Simulation summary

Within PBEsol, neutral Va_O (6-fold site) in MoY2Ba3O9 (P-3m1, trigonal) (calculated in a cell of 30 atoms) is found to have a total magnetization of the cell of 2 μ_B and a largest local magnetic moment (spin contribution) of 0.386 μ_B.